1. monoclinic V2TiZrN4 in P2/m: PBEsol (remark: doubtful) density of states within about 0.2 eV of the Fermi level 0.531 states/eV per atom
2. tetragonal NiRu2 in P4/nmm: optB86b-vdW density of states within about 0.2 eV of the Fermi level 1.269 states/eV per atom
3. Fe6CoPt in P4/mmm, -3% uniaxial strain along [110], other dimensions held: PBE density of states within about 0.2 eV of the Fermi level 0.623 states/eV per atom, spin polarisation near the Fermi level -42.71 %, largest spin moment on one atom 2.714 μB, uniaxial stress, positive in tension -8.390 GPa
4. LiPdAl2 in Fm-3m: PBEsol density of states within about 0.2 eV of the Fermi level 0.223 states/eV per atom, mean Fermi velocity 10.72 10⁵ m/s